Calculated properties

AlV₃ [P4/mmm], (100) plane strained biaxially by -2.4%, remaining dimensions unchanged by r²SCAN → lowest zone-center optical phonon frequency (negative if imaginary) 193.6 cm-1
FeCaSrBaS₆ [F4̄3m] by GGA-PBEsol → lowest zone-center optical phonon frequency (negative if imaginary) -64.18 cm-1
L12 Rh₃Ta by GGA-PBEsol → lowest zone-center optical phonon frequency (negative if imaginary) 131.0 cm-1
Mg₄S₂SeTe [R3m] by r²SCAN → lowest zone-center optical phonon frequency (negative if imaginary) 36.97 cm-1
AgAuSr₂ [P4/mmm] by PET-OMAD-S (machine-learned potential) → lowest zone-center optical phonon frequency (negative if imaginary) 58.25 cm-1
RuPSe [P2₁/c], under 9 GPa by r²SCAN → lowest zone-center optical phonon frequency (negative if imaginary) 141.2 cm-1
Sr2CaCo3Si6 [C2/m] by r²SCAN → lowest zone-center optical phonon frequency (negative if imaginary) 84.64 cm-1
Zn₂BeSTeSe [C2] by r²SCAN → lowest zone-center optical phonon frequency (negative if imaginary) 63.02 cm-1, average high-frequency dielectric constant 6.413, static refractive index n(0) averaged over directions 2.532
RuTaLiGe [F4̄3m] by GGA-PBEsol → lowest zone-center optical phonon frequency (negative if imaginary) 175.4 cm-1, average high-frequency dielectric constant 21.62, mean κ_lat (T = 300 K) 21.83 W/m-K, directionally averaged lattice thermal conductivity at 300 K without isotope scattering 24.07 W/m-K, static refractive index n(0) averaged over directions 4.650, birefringence (n_e − n_o) 0.000
Zn₃Mg₃Se₅Te [P3m1] by GGA-PBEsol → lowest zone-center optical phonon frequency (negative if imaginary) 25.48 cm-1
Li₂KF₃ [Immm], (010) in-plane biaxial strain of -0.8% by HSE → lowest zone-center optical phonon frequency (negative if imaginary) 113.8 cm-1
MnCo2Sn [Fm-3m], -1.5% uniaxial strain along [110] by r²SCAN → lowest zone-center optical phonon frequency (negative if imaginary) 205.9 cm-1
NbTa₅C₄ [P4/m], under 1.5 GPa by CHGNet 0.3.0 (machine-learned potential) → lowest zone-center optical phonon frequency (negative if imaginary) 45.11 cm-1
HgAu₂GeTe₄ [I4̄2m], under uniaxial strain of +1% in the [100] direction by r²SCAN → lowest zone-center optical phonon frequency (negative if imaginary) 11.07 cm-1
Sn₂Pr₂O₅S₂ [I4/mmm] by MACE-MPA-0 (machine-learned potential) → lowest zone-center optical phonon frequency (negative if imaginary) 43.24 cm-1
CuAgAsO₄ [I4̄], under +4.5% shear between [100] and [001] by r²SCAN → lowest zone-center optical phonon frequency (negative if imaginary) 77.37 cm-1
Al₄In₃P₄As₃ [R3m], under 3 GPa by HSE → lowest zone-center optical phonon frequency (negative if imaginary) 34.07 cm-1
Ru₂BaGeAs [I4mm] by HISS → lowest zone-center optical phonon frequency (negative if imaginary) 95.06 cm-1
SrKCO₃F [P6̄m2], (0001) in-plane biaxial strain of -3% by GGA-PBEsol → lowest zone-center optical phonon frequency (negative if imaginary) 55.56 cm-1
CdMgSeS [P1] by r²SCAN → lowest zone-center optical phonon frequency (negative if imaginary) 40.48 cm-1
MoNiGa [I4mm] by GGA-PBEsol → lowest zone-center optical phonon frequency (negative if imaginary) 157.0 cm-1
Mn4Rh4BiSb3 [P-43m] by GGA-PBEsol → lowest zone-center optical phonon frequency (negative if imaginary) 81.75 cm-1
C15 Cr₂Nb [Fd3̄m], under uniaxial strain of +2.4% in the [110] direction by GGA-PBEsol → lowest zone-center optical phonon frequency (negative if imaginary) 186.9 cm-1
Na2LaBiTe4 [P2/m] by r²SCAN → lowest zone-center optical phonon frequency (negative if imaginary) 34.40 cm-1, average high-frequency dielectric constant 8.533, static refractive index n(0) averaged over directions 2.921